Simulation summary

1. Zr4NiGa (space group I422): vdW-DF3-opt2 DOS within ~0.2 eV of E_F 1.127 states/eV per atom
2. PdNiGe (space group P4/nmm): DFT (LDA) DOS within ~0.2 eV of E_F 0.157 states/eV per atom
3. AgNiIn3 (space group P3m1): DFT (LDA) DOS within ~0.2 eV of E_F 0.233 states/eV per atom
4. YCu2Zn3 (space group P6/mmm): DFT-HSE06 DOS within ~0.2 eV of E_F 0.370 states/eV per atom
5. RbMoSeO6 (space group P312): r²SCAN-L (remark: doubtful: a missing or small moment may come from starting with too little spin, or none) DOS within ~0.2 eV of E_F 0.200 states/eV per atom
6. YVOSe2 (space group C2/m), under 5 GPa: DFT-r2SCAN DOS within ~0.2 eV of E_F 0.102 states/eV per atom, spin polarization near the Fermi level 81.39 %, highest spin moment of any atom 1.902 μ_B
7. CaLaPtCu (space group Amm2): DFT-HSE06 DOS within ~0.2 eV of E_F 0.559 states/eV per atom, mean Fermi velocity ⟨v_F⟩ 4.146 10⁵ m/s
8. YNi4Sn (space group Cmmm): DFT-HSE06 DOS within ~0.2 eV of E_F 0.499 states/eV per atom, VRH shear modulus G 60.64 GPa, Hill Young's modulus E_H 158.9 GPa, Hill-averaged Poisson ratio 0.310, v_L (polycrystal) 5.203 km/s, polycrystalline shear wave velocity 2.729 km/s
9. Hf2TiSe6 (space group R-3), -1.5% (0001) biaxial strain: DFT (LDA) DOS within ~0.2 eV of E_F 0.168 states/eV per atom
10. Ru2NiAl3 (space group P4/mmm): DFT (LDA) DOS within ~0.2 eV of E_F 0.585 states/eV per atom
11. NbW4Mo (space group C2/m), under 2 GPa: v2-sregTM DOS within ~0.2 eV of E_F 0.393 states/eV per atom
12. Mg2Sc2Ag3Zn (space group P-4m2): HSE12s DOS within ~0.2 eV of E_F 0.549 states/eV per atom
13. Mo2B3 (space group Imm2): DFT-HSE06 DOS within ~0.2 eV of E_F 0.265 states/eV per atom
14. WRhPt (space group Imm2): DFT-PBEsol DOS within ~0.2 eV of E_F 0.588 states/eV per atom, mean Fermi velocity ⟨v_F⟩ 5.711 10⁵ m/s, VRH shear modulus G 159.4 GPa, Hill Young's modulus E_H 410.1 GPa, orientationally averaged unscreened plasma frequency 6.381 eV, bulk resistivity × MFP, directional mean 8.140 10⁻¹⁶ Ω m²
15. C11b molybdenum digermanide: rSCAN DOS within ~0.2 eV of E_F 0.160 states/eV per atom, mean Fermi velocity ⟨v_F⟩ 4.151 10⁵ m/s
16. NbTa2 (space group Fd-3m): DFT-r2SCAN DOS within ~0.2 eV of E_F 1.245 states/eV per atom, orientationally averaged unscreened plasma frequency 3.485 eV, bulk resistivity × MFP, directional mean 11.73 10⁻¹⁶ Ω m²
17. Rh2AuGe (space group P4/mmm), on the lattice of Rh2CuGe: DFT-HSE06 DOS within ~0.2 eV of E_F 0.292 states/eV per atom, mean Fermi velocity ⟨v_F⟩ 4.969 10⁵ m/s
18. Y2BiO2 (space group I4/mmm): AM05+U DOS within ~0.2 eV of E_F 0.120 states/eV per atom
19. Mg2Sn3 (space group R-3m), using the Mg2In3 cell parameters: DFT-PBEsol (remark: doubtful) DOS within ~0.2 eV of E_F 0.491 states/eV per atom
20. TiNi2Al (space group P4/mmm): HSEsol+SOC DOS within ~0.2 eV of E_F 0.559 states/eV per atom, mean Fermi velocity ⟨v_F⟩ 4.607 10⁵ m/s
21. CrMo3Ru2 (space group R-3m), +2.4% biaxial strain in the (11-20) plane: DFT-PBEsol DOS within ~0.2 eV of E_F 0.741 states/eV per atom, strain energy E_s 23.02 meV per atom, half-trace of the in-plane stress tensor (compression negative) 10.35 GPa
22. TiZr3Mo2C3 (space group P3m1): optPBE-vdW DOS within ~0.2 eV of E_F 1.065 states/eV per atom
23. Ta2Hf5 (space group I4/mmm): HISS DOS within ~0.2 eV of E_F 0.962 states/eV per atom
24. TiNb2Mo3 (space group P4/mmm): r²SCAN+SOC DOS within ~0.2 eV of E_F 1.084 states/eV per atom
25. TaPt2 (space group Immm): rev-vdW-DF2 DOS within ~0.2 eV of E_F 0.521 states/eV per atom, mean Fermi velocity ⟨v_F⟩ 6.088 10⁵ m/s
26. quaternary Heusler MnCoNiSn (space group F-43m), +1% (001) biaxial strain: DFT (LDA) DOS within ~0.2 eV of E_F 0.928 states/eV per atom, mean Fermi velocity ⟨v_F⟩ 3.096 10⁵ m/s, spin polarization near the Fermi level -42.30 %, highest spin moment of any atom 3.311 μ_B
27. Ta3V2CN4 (space group P-6m2): r²SCAN-L DOS within ~0.2 eV of E_F 0.401 states/eV per atom
28. Cu3AsS4 (space group P-43m), +2.4% (001) biaxial strain: PBEsol+D3 DOS within ~0.2 eV of E_F 0.309 states/eV per atom, strain energy E_s 5.051 meV per atom, half-trace of the in-plane stress tensor (compression negative) 1.920 GPa
29. NiPtAl2 (space group P4/mmm), +0.8% uniaxial strain along [001]: DFT-PBEsol DOS within ~0.2 eV of E_F 0.424 states/eV per atom, mean Fermi velocity ⟨v_F⟩ 6.444 10⁵ m/s
30. Pt2Al3 (space group I4/mmm), using the Co2Al3 cell parameters: DFT (LDA) DOS within ~0.2 eV of E_F 0.205 states/eV per atom
31. ZrNb3C2P2 (space group P3m1): DFT-HSE06 DOS within ~0.2 eV of E_F 0.212 states/eV per atom
32. Ca2Cu2PAs (space group P-6m2): WC+SOC DOS within ~0.2 eV of E_F 0.155 states/eV per atom